Computed values

According to HSE06 hybrid DFT, the (110) surface of RhCo2Ni2Al5 in P4/mmm (8.1 Å film) has an average DOS within approximately ±0.2 eV of the Fermi level of 0.270 states/eV per atom, a spin polarization ratio near the Fermi energy of 6.81 % and a largest on-site spin moment of 1.611 μB.

According to BEEF-vdW, ordered Ba0.5Sr0.5Au2 (100) in #71 (4.7 Å film) (remark: doubtful) has an average DOS within approximately ±0.2 eV of the Fermi level of 0.368 states/eV per atom.